HfZrMo4O16 (C2/m) was studied in HSE06+D3(BJ) (remark: doubtful: it includes the strain energy of another functional's geometry), where its enthalpy of mixing ΔH_mix from the C2/m end members ZrMo2O8 and HfMo2O8 equals 0.250 meV/atom.